## CH2O2F2·HF [P2_1]
the Bethe-Salpeter equation for an X-ray absorption spectrum (on r2SCAN's bands) results
cross-section at the first peak of the C K edge by the Bethe-Salpeter equation: 12.5 Mb

## CS2 [Cmce]
the Bethe-Salpeter equation for an X-ray absorption spectrum (on r2SCAN's bands) results
cross-section at the first peak of the C K edge by the Bethe-Salpeter equation: 12.1 Mb